crystal; space group; case; functional; remark; result
monoclinic HfO₂; P2₁/c; Li at the Hf position (Li_{Hf}), net magnetization 1 μB (q = -2), 0 μB (q = -3); HSE; "one charge is never the lowest (negative U); the host also self-traps holes; from an extrapolated curve; such barriers missed their lab check, and real ones can be far lower"; "classical hole-capture energy barrier from the crossing of the configuration-coordinate curves, initial charge -3 0.01 eV; Marcus barrier height for hole trapping at the defect with charge -3 0.00 eV"
the aqueous oxidation of the Si-Ge bond of SiH2(OH)-GeH3 (a cluster model of SiGe) by peracetic acid; -; 3 further explicit waters, etchant at 1 mol/L, multistep oxidation; ωB97M-V/SMD//B3LYP-D4; this method missed its lab check; "relative Gibbs energy of the pre-reactive complex (25 °C, separated reactants as zero) 16.9 kJ mol⁻¹; ΔG‡(TS1) relative to separated reactants (Si–O formation + 2 H transfers, 25 °C) 69.9 kJ mol⁻¹; Gibbs energy change from the separated reactants to the first intermediate (adduct) at 25 °C 66.2 kJ mol⁻¹; relative free energy at 25 °C of the adduct formed as the second intermediate, with the sum of the isolated reactants set to zero 29.1 kJ mol⁻¹; Gibbs energy of the third transition state relative to the separated reactants (Si-O forms, Ge-O forms, Si-Ge breaks and O-O breaks, 25 °C) 81.2 kJ/mol; Gibbs free energy of the product complex relative to the separated reactants at 25 °C -448.1 kJ mol⁻¹"
3C-SiC; -; interstitial Cl (Clᵢ), q = +1; r²SCAN; -; "chlorine–silicon separation for the 2nd to 3rd closest neighbouring silicon atoms 2.40 Å; bond-stretching force constant between chlorine and each of its 2nd to 3rd closest silicon atoms 5.2 eV/Å²"
bare Cu(111); -; "reaction Ru(EtCp)2 → C14H17Ru* + H* (by C-H scission; Ru(EtCp)2 = bis(ethylcyclopentadienyl)ruthenium) at a full inhibitor layer of trichloro(propyl)silane (bound by Si(nPr)Cl3 → SiC3H7Cl2* + Cl*; 2.0 per nm²), less one molecule per cell,, 1.48 nm² cell, gas at 10 Pa"; transition-state theory on optB88-vdW//r2SCAN+rVV10; "not checked against measurements; an unconfirmed saddle; the inhibitors move aside, over an unknown barrier; with estimated vibrations"; "Arrhenius activation energy of the surface reaction starting from the adsorbed state at 250 °C 1.15 eV; log k (base 10, k in s⁻¹) for the surface reaction from the adsorbed state at 250 °C 2.8; log10 of the rate constant of the reverse reaction in s⁻¹ at 250 °C 4.6; base-10 logarithm of the reactive sticking coefficient, 250 °C -3.1"